Calculated properties

K₂SnO₂ in P1̄ was studied in r2SCAN, where its density equals 3.49 g/cm³, its energy above competing phases equals -9 meV/atom and its cohesive energy equals 3.67 eV/atom. Within r2SCAN, Fe₇Be₆Al in P4/mmm (without spin polarization) is found to have a density of 6.15 g/cm³, a cohesive energy of 3.98 eV/atom and a states at Fermi level of 1.552 per eV per atom. Within r2SCAN, Ag3Al2O4 in P-3m1 is found to have a density of 6.96 g/cm³, a cohesive energy of 4.94 eV/atom and a states at Fermi level of 0.132 per eV per atom. Within r2SCAN, LaIrIn in Pnma is found to have a density of 10.66 g/cm³, an energy above competing phases of -21 meV/atom, a cohesive energy of 5.26 eV/atom and a states at Fermi level of 0.59 per eV per atom. Within r2SCAN, Mn₄N₃ in Cmmm is found to have a density of 6.14 g/cm³, an energy above competing phases of 29 meV/atom, a cohesive energy of 4.45 eV/atom and a states at Fermi level of 0.32 per eV per atom. Zn8Ga4TaSb3N16 in P1 was studied in HSEsol, where its density equals 6.73 g/cm³ and its energy above competing phases equals 21 meV/atom. Within r2SCAN+U, Co₂ScAl₃O₈ in P4₃32 is found to have a density of 4.38 g/cm³ and an energy above competing phases of 23 meV/atom. Zr₃CN₂ in P3̄m1 was studied in r2SCAN, where its density equals 7.00 g/cm³, its energy above competing phases equals 10 meV/atom and its states at Fermi level equals 0.30 per eV per atom. Within r2SCAN, CuHg in P4/nmm is found to have a density of 13.24 g/cm³, an energy above competing phases of 160 meV/atom, a cohesive energy of 2.02 eV/atom and a states at Fermi level of 0.27 per eV per atom. Within r2SCAN, Ba₄Pb₂Ga₃Ta₃O₁₈ in Imm2 is found to have a density of 8.58 g/cm³, an energy above competing phases of 24 meV/atom and a cohesive energy of 5.96 eV/atom. K₂V(PO₄)₂ in P3̄ was studied in r2SCAN+U, where its density equals 2.80 g/cm³ and its energy above competing phases equals 28 meV/atom. Within r2SCAN, MgSiO₃ in P1̄ is found to have a density of 3.20 g/cm³ and a cohesive energy of 5.94 eV/atom. Measurements on MgSiO3 (enstatite, Pbca) find a density of 3.2 g/cm³ (298 K). Within PBEsol, BaSr₄Zn₂HfN₆ in P4/nmm is found to have a density of 5.61 g/cm³ and an energy above competing phases of 24 meV/atom. CsLaIr₄Ge₂Si₂ in P4mm was studied in r2SCAN, where its density equals 9.58 g/cm³, its energy above competing phases equals 74 meV/atom, its cohesive energy equals 5.72 eV/atom and its states at Fermi level equals 0.39 per eV per atom. CsRaBiTeO₆ in P4₂/mmc was studied in PBEsol, where its density equals 8.27 g/cm³. Within r2SCAN, Li5W3O11(OH) in P-1 is found to have a density of 4.78 g/cm³ and a cohesive energy of 5.53 eV/atom. RbNa₂Th₂Mg₄P₄N₂F in I4/mmm was studied in r2SCAN+rVV10, where its density equals 4.44 g/cm³ and its cohesive energy equals 4.38 eV/atom. Within r2SCAN+rVV10, Sn₂(BF₄)F₃ in Pnma (without spin polarization) is found to have a density of 4.15 g/cm³ and a cohesive energy of 4.68 eV/atom. Within r2SCAN, Sr15Co2Sc2Ti6O35 in P-1 is found to have a density of 5.07 g/cm³ and a cohesive energy of 5.97 eV/atom. Pt₂SbAs₃ in P2₁ was studied in r2SCAN+rVV10, where its density equals 10.67 g/cm³, its energy above competing phases equals 37 meV/atom and its cohesive energy equals 4.58 eV/atom. Within r2SCAN, Co3Ni2CuTe2 in P3m1 is found to have a density of 7.52 g/cm³, an energy above competing phases of 87 meV/atom, a cohesive energy of 4.01 eV/atom and a states at Fermi level of 0.65 per eV per atom. SnSe₂ in I4₁/acd was studied in r2SCAN+rVV10, where its density equals 5.08 g/cm³, its energy above competing phases equals 71 meV/atom and its cohesive energy equals 3.33 eV/atom. In the lab, SnSe2 (P-3m1) shows a cohesive energy of 3.03 eV per atom (heats of formation). In the lab, SnSe2 (trigonal, P-3m1) shows a density of 6.01 g/cm³. Within r2SCAN, Ni₂RuWRe₂O₁₁F in P1̄ is found to have a density of 8.48 g/cm³ and a cohesive energy of 5.63 eV/atom. Within r2SCAN+rVV10, Mg₂RuH₆ in Fm3̄m is found to have a density of 3.63 g/cm³, an energy above competing phases of -102 meV/atom and a cohesive energy of 3.11 eV/atom. Within r2SCAN, TiRe₂C₂ in R3̄m is found to have a density of 13.33 g/cm³, an energy above competing phases of 160 meV/atom, a cohesive energy of 7.22 eV/atom and a states at Fermi level of 0.37 per eV per atom. Cs₂Zr₆Te₉ in P6̄2m was studied in rev-vdW-DF2, where its density equals 6.13 g/cm³, its energy above competing phases equals 91 meV/atom and its states at Fermi level equals 1.04 per eV per atom. Sc₄CoNi₄Si in P4/m was studied in r2SCAN, where its density equals 5.71 g/cm³, its cohesive energy equals 4.86 eV/atom and its states at Fermi level equals 0.54 per eV per atom. Zr₄Fe₇Si in R3̄m was studied in r2SCAN, where its density equals 7.31 g/cm³, its energy above competing phases equals 24 meV/atom, its cohesive energy equals 5.31 eV/atom and its states at Fermi level equals 0.55 per eV per atom. Within r2SCAN, Cr₂Mo₃O₁₂ in R3̄ is found to have a density of 3.42 g/cm³, an energy above competing phases of -26 meV/atom and a cohesive energy of 5.61 eV/atom. Rh3Bi2Te in Cmcm was studied in r2SCAN, where its density equals 11.44 g/cm³, its energy above competing phases equals 31 meV/atom, its cohesive energy equals 4.10 eV/atom and its states at Fermi level equals 0.58 per eV per atom. CsCuNpSe₂S in Cmcm was studied in r2SCAN, where its density equals 6.11 g/cm³, its energy above competing phases equals -2 meV/atom and its cohesive energy equals 4.30 eV/atom. Within r2SCAN, Na12V4O15(O2) in P1 is found to have a density of 2.61 g/cm³, an energy above competing phases of 30 meV/atom and a cohesive energy of 4.66 eV/atom.